{"formula": "trigonal NbSnS2Se2", "sg": "P-3m1", "case": "ε_biax = +2.4% in the (0001) plane, all other strains zero", "xc": "LDA", "density of states within about 0.2 eV of the Fermi energy [states/eV per atom]": 0.381, "E_strain [meV/atom]": 12.62, "average in-plane stress (tensile positive) [GPa]": 3.930}
{"formula": "Sc2IrPd", "sg": "P4/mmm", "xc": "PBEsol", "density of states within about 0.2 eV of the Fermi energy [states/eV per atom]": 0.490, "mean Fermi speed [10⁵ m/s]": 5.462, "Voigt–Reuss–Hill shear modulus [GPa]": 50.94, "Young's modulus E in the Hill approximation [GPa]": 137.1, "C11 [GPa]": 206.2, "C12 [GPa]": 107.4}
{"formula": "cubic RbGaH4", "sg": "F-43m", "case": "+1% equibiaxial strain in (111)", "xc": "r2SCAN", "lowest Γ-point phonon frequency excluding acoustic modes (imaginary reported as negative) [cm⁻¹]": -43.79, "mean high-frequency relative permittivity": 2.497, "long-wavelength index of refraction (isotropic average)": 1.580, "birefringence n∥ − n⊥ relative to the optic axis": 0.000}
{"formula": "tetragonal AlBP2", "sg": "P-4m2", "xc": "r2SCAN", "lowest Γ-point phonon frequency excluding acoustic modes (imaginary reported as negative) [cm⁻¹]": 120.8}
{"formula": "tetragonal Sc2ZrNbGe2", "sg": "P-4m2", "xc": "MACE-MPA-0 (machine-learned potential)", "remark": "without LO-TO splitting", "top zone-centre optical mode [cm⁻¹]": 238}
{"formula": "ScHf4Ti", "sg": "Amm2", "case": "+2.4% biaxial strain in the (100) plane", "xc": "MS2", "calculated energy gap [eV]": 0.00}
{"formula": "Li3Zr3PdPt2Ga3", "sg": "Imm2", "xc": "MS-B86bl", "volume per atom [Å³/atom]": 15.7}
{"formula": "orthorhombic YAgTeSe", "sg": "Cmm2", "xc": "PBEsol", "CBM effective mass [m_0]": 0.40}
{"formula": "Cs2GeCl2Br2", "sg": "I4/mmm", "xc": "PBEsol", "C13 [GPa]": 7.80, "C33 [GPa]": 32.81, "C44 [GPa]": 3.68, "Poisson's ratio from the Hill-averaged bulk and shear moduli": 0.311, "longitudinal wave velocity of the polycrystalline aggregate [km/s]": 2.778, "polycrystalline shear wave velocity [km/s]": 1.455}
{"formula": "hexagonal PtNiGa", "sg": "P63/mmc", "xc": "PBEsol+DMFT", "largest long-lived d-shell local moment in the paramagnetic state [μ_B]": 0.089, "largest instantaneous d-shell magnetic moment [μ_B]": 0.975, "quasiparticle mass renormalisation": 1.287}
{"formula": "monoclinic tellurium(IV) oxide", "sg": "C2", "case": "ε_biax = +3% in the (100) plane, all other strains zero", "xc": "HSE06", "calculated energy gap [eV]": 4.39, "expt.": "unstrained TeO2 (amorphous): optical gap 3.79 eV (UV optical absorption)"}
{"formula": "tetragonal In2AlGaS4", "sg": "I-42m", "xc": "BEEF-vdW", "E_f [eV per atom]": -0.76}